## a-InGaZnO (In:Ga:Zn = 3:2:1), O atom (bonded to 2 In, 1 Ga and 1 Zn; 3.33 Å from the defect) at an O vacancy (charge 0; the missing O was bonded to 3 In and 1 Ga; nearest metals In at 1.4 Å, Ga at 2.1 Å, In at 2.3 Å, In at 2.6 Å and Zn at 3.3 Å)
LAK on r2SCAN geometries results
remark: such values missed their lab check; a learned potential made the glass; it may ionize in a larger cell
nuclear quadrupole coupling constant C_Q of ¹⁷O: -2.67 MHz

## methylated amorphous SiO2 (a model of SiOCH), with 2.8 Si-CH3 and 1.4 OH per nm², carrying the product of O-H* + Ru(PhEt)(Et-chd) → O-Ru(PhEt)(Et-chd·H)*, reaction Ru(PhEt)(Et-chd·H)* + H2 → RuH(PhEt)(Et-chd·H)* + H* (with that H on an atom that held the fragment), slab cell with a surface area of 1.45 nm²
optB88-vdW//r2SCAN+rVV10 results
remark: not checked against measurements; a product has no bond to the surface, and might desorb; one patch of a glass that a learned potential made; other bonds change too; the slab may have a lower form
energy of the adsorbed products relative to the separated reactants: -0.52 eV

## the aqueous cleavage of the Si-C bond of Si(OH)3-CH2SiH3 (a cluster model of SiC or SiCO) by F⁻, no further explicit waters, etchant at 1 mol/L, associative path
ωB97M-V/C-PCM//B3LYP-D4 results
remark: this method missed its lab check; with so few waters the separated reactants lie too high, so the etchant seems too reactive
G_rel of the reactant complex (RC) at 25 °C, with the infinitely separated reactants set to zero: -33.0 kJ mol⁻¹
G(TS1) − G(separated reactants) for Si–F formation at 25 °C: -9.4 kJ mol⁻¹
Gibbs free energy of the intermediate (adduct) relative to the separated reactants at 25 °C: -26.6 kJ mol⁻¹
free energy of the second transition state (Si–C bond breaking and hydrogen transfer) relative to the isolated reactants at 25 °C: 50.6 kJ mol⁻¹
product-complex free energy at 25 °C, referenced to the free reactants: -91.5 kJ mol⁻¹

## otherwise H-terminated Si(110), reaction InCl3(g) → InCl2* + Cl* (dissociative adsorption) at two bonded surface atoms (bare Si and bare Si), lateral cell area of 1.25 nm²
rev-vdW-DF2//r2SCAN+rVV10 results
remark: not checked against measurements
reaction energy ΔE, separated reactants → product: -2.88 eV

## gas-phase dissociative electron attachment e⁻ + GeMe2Br → GeMeBr⁻ + CH3
PBE0-D3(BJ)//ωB97X-D3(BJ) results
remark: not checked against measurements
thermochemical threshold Eth(0 K): 0.62 eV

## YPdIn (P-62m), at the r2SCAN equilibrium geometry
HSE results
average carrier speed at the Fermi level: 5.51 ×10⁵ m/s

## pseudomorphic Pt overlayer on bare WC(0001)-W
GGA-PBEsol results
remark: the same calculation in r2SCAN+rVV10 missed its lab check on wetting; the program warned about an electronic state
average energy per atom to desorb the whole first monolayer as free atoms: 7.49 eV

## reaction BF3(OH2)(g) + e⁻ → BF3⁺(g) + H2O(g) + 2e⁻
ωB97M-V//ωB97X-D3(BJ) results
remark: not checked against measurements; unsure, as CCSD(T) disagrees
thermochemical threshold Eth(0 K): 15.54 eV

## CuAl2 (I4/mcm), manganese on the copper site
PBEsol on r2SCAN geometries results
μ(Mn): 1.50 μ_B

## the reaction Ni(CO)4* → Ni(CO)3* + CO* on Ni/Si-terminated NiSi(111)
RPBE//rev-vdW-DF2 results
remark: this method puts whole depositions too far uphill
energy of reaction with all species adsorbed separately: -1.04 eV

## wurtzite Al0.67Sc0.33N with C on 2.08% of the anion sites and O on 2.08% of the anion sites, stress-free, one quasi-random Al32Sc16CN46O cell
HSE results
remark: the same calculation in r2SCAN+rVV10 missed its lab check
piezoelectric coupling coefficient kt^2: 20.8 %

## SiC (P6_3mc), Si-site Ga impurity at the basal 90° Shockley partial dislocation with C core, 4H polytype, Burgers vector 1/3⟨1-100⟩, line along ⟨11-20⟩, glide plane (0001), core structure: glide set, with the double-period reconstruction, one defect per 12.3 Å of line
dielectric-dependent r2SCAN hybrid on r2SCAN geometries results
remark: the same calculation in r2SCAN missed its lab check in Si
binding energy to the dislocation in charge state -1 (positive = attractive): 0.52 eV

## beta-Si3N4 (P6_3/m), platinum on the silicon site, charge -3, spin 1/2, about C1 symmetry, nucleus: N with 3 Si at 1.72 to 1.77 Å, 3.13 Å from the atom with the most spin
PBEsol on HSE06 geometries results
¹⁴N isotropic hyperfine coupling constant: 7.14 MHz
¹⁴N dipolar HFCC A_dip (A∥ = A_iso + 2A_dip): 1.66 MHz
¹⁴N nuclear quadrupole coupling constant: -2.08 MHz
net spin within the atom's Voronoi cell: 0.041 electrons

## gas-phase electron-impact dissociative ionization Si2H3 + e⁻ → H⁺ + SiH2Si + 2e⁻, parent molecule: disilenyl radical
ωB97M-V//ωB97X-D3(BJ) results
remark: not checked against measurements
thermochemical threshold Eth(0 K): 16.22 eV

## fragmentation of adsorbed CHNCH into HCN and CH adspecies on Si-terminated t-MoSi2(112)
r2SCAN+rVV10//rev-vdW-DF2 results
remark: the same calculation in rev-vdW-DF2 missed its lab check; the surface itself rearranges
activation energy from the adsorbed reactant: 1.19 eV

## Pb2ZrTiO6 (R3m), Bi on Pb's site, on the 3a site with 9 O neighbours at a mean 2.77 Å, with the pure elements as reservoirs
r2SCAN with HSE06 band edges results
remark: a lower state may be missing; not checked against measurements
E_form (EF at midgap): 0.39 eV
thermodynamically stable charge state at EF = E_VBM + Eg/2: 1 e